Computed values

1. reaction Co(tmeda)Cl2* → Co(tmeda)Cl* + Cl* on Co/Si-terminated CoSi(100) precovered with 3.8 I per nm², 1.56 nm² cell, tmeda: tetramethylethylenediamine: rev-vdW-DF2 (remark: the search may have missed a lower arrangement of the layer) Co–Cl distance in the transition state, breaking bond 3.18 Å, imaginary frequency of the transition state (magnitude, rigid slab) 74 cm⁻¹, Bader charge on the adsorbate in the transition state (net) -0.21 e, ΔZPE‡ (forward) 0.00 eV